Within HSE06 (partly with r²SCAN force constants) + T-matrix and Boltzmann transport, an interstitial Zn atom in beta-trisilicon tetranitride (neutral, defect concentration 1 × 10²⁰ cm⁻³) (remark: the same calculation in r2SCAN missed its lab check; this method makes the pure crystal's conductivity far too high; rough, as an atom is too loosely held to be harmonic) is found to have a mean phonon-defect scattering rate τ⁻¹ at 2 THz from the force-constant perturbation V_K alone of 0.81 ns⁻¹, a mean phonon-defect scattering rate τ⁻¹ at 3 THz from the force-constant perturbation V_K alone of 19 ns⁻¹, a mean phonon-defect scattering rate τ⁻¹ at 4 THz from the force-constant perturbation V_K alone of 24 ns⁻¹, a mean phonon-defect scattering rate τ⁻¹ at 6 THz from the force-constant perturbation V_K alone of 47 ns⁻¹, a mean phonon-defect scattering rate τ⁻¹ at 8 THz from the force-constant perturbation V_K alone of 80 ns⁻¹ and a mean phonon-defect scattering rate τ⁻¹ at 12 THz from the force-constant perturbation V_K alone of 130 ns⁻¹.
Within r²SCAN + T-matrix and Boltzmann transport, Bi on In's site in bixbyite In2O3 (space group Ia-3) (C2-symmetric In site, charge +2, no free-carrier scattering, 1e20 defects/cm³) (remark: this method missed its lab check on dopants that give free carriers; the defect's scattering is probably a little low) is found to have a mean phonon-defect scattering rate τ⁻¹ at 0.5 THz from the force-constant perturbation V_K alone of 0.0083 ns⁻¹, a mean phonon-defect scattering rate τ⁻¹ at 1 THz from the force-constant perturbation V_K alone of 0.13 ns⁻¹, a mean phonon-defect scattering rate τ⁻¹ at 1.5 THz from the force-constant perturbation V_K alone of 0.71 ns⁻¹, a mean phonon-defect scattering rate τ⁻¹ at 2 THz from the force-constant perturbation V_K alone of 2.5 ns⁻¹, a mean phonon-defect scattering rate τ⁻¹ at 3 THz from the force-constant perturbation V_K alone of 19 ns⁻¹ and a mean phonon-defect scattering rate τ⁻¹ at 4 THz from the force-constant perturbation V_K alone of 29 ns⁻¹.
Re substituting for Mg in rock-salt magnesium monoxide (q = +2, S = 3/2, without phonon–carrier scattering, n_def = 1×10²⁰ cm⁻³) was studied in PBEsol (partly with r²SCAN force constants) + T-matrix and Boltzmann transport (remark: the same calculation in r2SCAN missed its lab check on dopants that give free carriers; the defect's scattering is probably a little low; leaves out scattering by the defect's spin or reorientation), where its mean phonon-defect scattering rate τ⁻¹ at 2 THz from the force-constant perturbation V_K alone equals 0.056 ns⁻¹, its mean phonon-defect scattering rate τ⁻¹ at 3 THz from the force-constant perturbation V_K alone equals 0.31 ns⁻¹, its mean phonon-defect scattering rate τ⁻¹ at 4 THz from the force-constant perturbation V_K alone equals 0.91 ns⁻¹, its mean phonon-defect scattering rate τ⁻¹ at 6 THz from the force-constant perturbation V_K alone equals 8.2 ns⁻¹, its mean phonon-defect scattering rate τ⁻¹ at 8 THz from the force-constant perturbation V_K alone equals 58 ns⁻¹ and its mean phonon-defect scattering rate τ⁻¹ at 12 THz from the force-constant perturbation V_K alone equals 190 ns⁻¹.
Within HSE06 (partly with r²SCAN force constants) + T-matrix and Boltzmann transport, an interstitial Ni atom in rutile tin(IV) oxide (space group P42/mnm, tetragonal) (q = +2, S = 2/2, without phonon–carrier scattering, n_def = 1×10²⁰ cm⁻³) (remark: the same calculation in r2SCAN missed its lab check on dopants that give free carriers; the defect's scattering is probably a little low; leaves out scattering by the defect's spin or reorientation) is found to have a mean phonon-defect scattering rate τ⁻¹ at 1.5 THz from the force-constant perturbation V_K alone of 1.8 ns⁻¹, a mean phonon-defect scattering rate τ⁻¹ at 2 THz from the force-constant perturbation V_K alone of 7.3 ns⁻¹, a mean phonon-defect scattering rate τ⁻¹ at 3 THz from the force-constant perturbation V_K alone of 49 ns⁻¹, a mean phonon-defect scattering rate τ⁻¹ at 4 THz from the force-constant perturbation V_K alone of 68 ns⁻¹, a mean phonon-defect scattering rate τ⁻¹ at 6 THz from the force-constant perturbation V_K alone of 100 ns⁻¹ and a mean phonon-defect scattering rate τ⁻¹ at 8 THz from the force-constant perturbation V_K alone of 120 ns⁻¹.
Cr substituting for C in 4H-carborundum (4H polytype, quasi-cubic C site, neutral charge state with 2 unpaired electrons, Cr relaxed off-site into an interstitial–vacancy-like pair, defect concentration 1 × 10²⁰ cm⁻³) was studied in PBEsol (partly with r²SCAN force constants) + T-matrix and Boltzmann transport (remark: the same calculation in r2SCAN missed its lab check; leaves out scattering by the defect's spin or reorientation; from a small supercell, whose images affect the defect strongly), where its mean phonon-defect scattering rate τ⁻¹ at 2 THz from the force-constant perturbation V_K alone equals 0.55 ns⁻¹, its mean phonon-defect scattering rate τ⁻¹ at 3 THz from the force-constant perturbation V_K alone equals 3.4 ns⁻¹, its mean phonon-defect scattering rate τ⁻¹ at 4 THz from the force-constant perturbation V_K alone equals 15 ns⁻¹, its mean phonon-defect scattering rate τ⁻¹ at 6 THz from the force-constant perturbation V_K alone equals 190 ns⁻¹, its mean phonon-defect scattering rate τ⁻¹ at 8 THz from the force-constant perturbation V_K alone equals 170 ns⁻¹ and its mean phonon-defect scattering rate τ⁻¹ at 12 THz from the force-constant perturbation V_K alone equals 170 ns⁻¹.
Within PBEsol (partly with r²SCAN force constants) + T-matrix and Boltzmann transport, Sr substituting for Ga in β-gallium sesquioxide (q = -1 defects on Ga(oct) sites at 1E20/cm³, excl. free-carrier scattering) (remark: the same calculation in r2SCAN missed its lab check on dopants that give free carriers; the defect's scattering is probably a little low) is found to have a mean phonon-defect scattering rate τ⁻¹ at 1.5 THz from the force-constant perturbation V_K alone of 7.6 ns⁻¹, a mean phonon-defect scattering rate τ⁻¹ at 2 THz from the force-constant perturbation V_K alone of 88 ns⁻¹, a mean phonon-defect scattering rate τ⁻¹ at 3 THz from the force-constant perturbation V_K alone of 77 ns⁻¹, a mean phonon-defect scattering rate τ⁻¹ at 4 THz from the force-constant perturbation V_K alone of 85 ns⁻¹ and a mean phonon-defect scattering rate τ⁻¹ at 6 THz from the force-constant perturbation V_K alone of 67 ns⁻¹.
H on P's site in zinc-blende BP (space group F-43m) (charge -1, 1 unpaired electron, H relaxed off the site, no free-carrier scattering, 1e20 defects/cm³) was studied in HSE06 (partly with r²SCAN force constants) + T-matrix and Boltzmann transport (remark: the same calculation in r2SCAN missed its lab check on dopants that give free carriers; leaves out scattering by the defect's spin or reorientation; from a small supercell, whose images affect the defect strongly), where its mean phonon-defect scattering rate τ⁻¹ at 1.5 THz from the force-constant perturbation V_K alone equals 0.24 ns⁻¹, its mean phonon-defect scattering rate τ⁻¹ at 2 THz from the force-constant perturbation V_K alone equals 0.87 ns⁻¹, its mean phonon-defect scattering rate τ⁻¹ at 3 THz from the force-constant perturbation V_K alone equals 12 ns⁻¹, its mean phonon-defect scattering rate τ⁻¹ at 4 THz from the force-constant perturbation V_K alone equals 150 ns⁻¹, its mean phonon-defect scattering rate τ⁻¹ at 6 THz from the force-constant perturbation V_K alone equals 160 ns⁻¹ and its mean phonon-defect scattering rate τ⁻¹ at 8 THz from the force-constant perturbation V_K alone equals 140 ns⁻¹.
Within r²SCAN + T-matrix and Boltzmann transport, an interstitial Pt atom in wurtzite aluminium nitride (neutral, defect concentration 1 × 10²⁰ cm⁻³) (remark: this method missed its lab check) is found to have a mean phonon-defect scattering rate τ⁻¹ at 2 THz from the force-constant perturbation V_K alone of 0.76 ns⁻¹, a mean phonon-defect scattering rate τ⁻¹ at 3 THz from the force-constant perturbation V_K alone of 4.7 ns⁻¹, a mean phonon-defect scattering rate τ⁻¹ at 4 THz from the force-constant perturbation V_K alone of 21 ns⁻¹, a mean phonon-defect scattering rate τ⁻¹ at 6 THz from the force-constant perturbation V_K alone of 180 ns⁻¹, a mean phonon-defect scattering rate τ⁻¹ at 8 THz from the force-constant perturbation V_K alone of 170 ns⁻¹ and a mean phonon-defect scattering rate τ⁻¹ at 12 THz from the force-constant perturbation V_K alone of 200 ns⁻¹.
Within PBEsol (partly with r²SCAN force constants) + T-matrix and Boltzmann transport, Fe on Zr's site in monoclinic ZrO2 (space group P21/c) (charge -1, 5 unpaired electrons, no free-carrier scattering, 1e20 defects/cm³) (remark: the same calculation in r2SCAN missed its lab check on dopants that give free carriers; the defect's scattering is probably a little low; leaves out scattering by the defect's spin or reorientation; the host's anharmonic force constants fit less well than usual) is found to have a mean phonon-defect scattering rate τ⁻¹ at 1.5 THz from the force-constant perturbation V_K alone of 3.8 ns⁻¹, a mean phonon-defect scattering rate τ⁻¹ at 2 THz from the force-constant perturbation V_K alone of 20 ns⁻¹, a mean phonon-defect scattering rate τ⁻¹ at 3 THz from the force-constant perturbation V_K alone of 98 ns⁻¹, a mean phonon-defect scattering rate τ⁻¹ at 4 THz from the force-constant perturbation V_K alone of 91 ns⁻¹, a mean phonon-defect scattering rate τ⁻¹ at 6 THz from the force-constant perturbation V_K alone of 80 ns⁻¹ and a mean phonon-defect scattering rate τ⁻¹ at 8 THz from the force-constant perturbation V_K alone of 100 ns⁻¹.
An interstitial Fe atom in diamond-cubic germanium (space group Fd-3m, cubic) (1×10^20 uncharged defects per cm³, each with 2 unpaired electrons) was studied in r²SCAN + T-matrix and Boltzmann transport (remark: this method missed its lab check; leaves out scattering by the defect's spin or reorientation; sensitive to a small gap between the defect's levels), where its mean phonon-defect scattering rate τ⁻¹ at 0.5 THz from the force-constant perturbation V_K alone equals 0.016 ns⁻¹, its mean phonon-defect scattering rate τ⁻¹ at 1 THz from the force-constant perturbation V_K alone equals 0.28 ns⁻¹, its mean phonon-defect scattering rate τ⁻¹ at 1.5 THz from the force-constant perturbation V_K alone equals 2.5 ns⁻¹, its mean phonon-defect scattering rate τ⁻¹ at 2 THz from the force-constant perturbation V_K alone equals 32 ns⁻¹, its mean phonon-defect scattering rate τ⁻¹ at 3 THz from the force-constant perturbation V_K alone equals 25 ns⁻¹ and its mean phonon-defect scattering rate τ⁻¹ at 4 THz from the force-constant perturbation V_K alone equals 17 ns⁻¹.
Co substituting for In in IGZO (space group R3m, rhombohedral) (ordered structure, charge state +1, 1 unpaired electron, free-carrier scattering neglected, defect concentration 1 × 10²⁰ cm⁻³) was studied in HSE06 (partly with r²SCAN force constants) + T-matrix and Boltzmann transport (remark: the same calculation in r2SCAN missed its lab check on dopants that give free carriers; the defect's scattering is probably a little low; leaves out scattering by the defect's spin or reorientation; the change in the bonds probably reaches beyond the atoms calculated; the real, disordered material conducts heat much less well), where its mean phonon-defect scattering rate τ⁻¹ at 0.5 THz from the force-constant perturbation V_K alone equals 0.013 ns⁻¹, its mean phonon-defect scattering rate τ⁻¹ at 1 THz from the force-constant perturbation V_K alone equals 0.20 ns⁻¹, its mean phonon-defect scattering rate τ⁻¹ at 1.5 THz from the force-constant perturbation V_K alone equals 1.2 ns⁻¹, its mean phonon-defect scattering rate τ⁻¹ at 2 THz from the force-constant perturbation V_K alone equals 3.1 ns⁻¹, its mean phonon-defect scattering rate τ⁻¹ at 3 THz from the force-constant perturbation V_K alone equals 48 ns⁻¹ and its mean phonon-defect scattering rate τ⁻¹ at 4 THz from the force-constant perturbation V_K alone equals 64 ns⁻¹.
Vanadium substituting for In in wurtzite indium mononitride (net charge +2 per defect, number density 1 x 10^20/cm^3, scattering by free charge carriers excluded) was studied in PBEsol (partly with r²SCAN force constants) + T-matrix and Boltzmann transport (remark: the same calculation in r2SCAN missed its lab check on dopants that give free carriers; the defect's scattering is probably a little low; the change in the bonds probably reaches beyond the atoms calculated; from a small supercell, whose images affect the defect strongly; the host's gap nearly or wholly closes in this functional), where its mean phonon-defect scattering rate τ⁻¹ at 0.5 THz from the force-constant perturbation V_K alone equals 0.011 ns⁻¹, its mean phonon-defect scattering rate τ⁻¹ at 1 THz from the force-constant perturbation V_K alone equals 0.21 ns⁻¹, its mean phonon-defect scattering rate τ⁻¹ at 1.5 THz from the force-constant perturbation V_K alone equals 1.5 ns⁻¹, its mean phonon-defect scattering rate τ⁻¹ at 2 THz from the force-constant perturbation V_K alone equals 7.0 ns⁻¹, its mean phonon-defect scattering rate τ⁻¹ at 3 THz from the force-constant perturbation V_K alone equals 44 ns⁻¹ and its mean phonon-defect scattering rate τ⁻¹ at 4 THz from the force-constant perturbation V_K alone equals 63 ns⁻¹.